Calculated properties

Compound & Symmetry & System & Theory & Remark & Result \\
\hline
Ba4Sr3Ca2 intermetallic & C2/m & (1 1 0) face, 12.5 Å film & r²SCAN & doubtful & electronic density of states near the Fermi level (within about 0.2 eV) 1.360 states/eV per atom \\
Nb2MnSi2 (niobium manganese silicide) & P4/mbm & (1 0 0) face, 6.3 Å film & HISS & not the ground state & electronic density of states near the Fermi level (within about 0.2 eV) 0.381 states/eV per atom; spin polarization around the Fermi energy -33.89 %; largest local spin magnetic moment μ_spin 4.202 μ_B \\